Computed values

| Compound | Space group | Functional | Remark | Directionally averaged hole effective mass (harmonic mean) [m_e] |
|---|---|---|---|---|
| K4SeSO6 | P3m1 | OFR2 | doubtful | 5.263 |